Computed values

| Compound | Theory | Remark | top zone-centre optical mode [cm⁻¹] |
|---|---|---|---|
| malayaite (CaSnSiO$_5$) | r2SCAN | without LO-TO splitting | 958 |